First-principles data

formula, space group, case, functional, ionization potential [eV]
ThNF, R-3m, (0001) surface, r2SCAN, 4.21
triclinic NaSr2Ge3O8(OH), P-1, (100) surface plane, r2SCAN, 7.44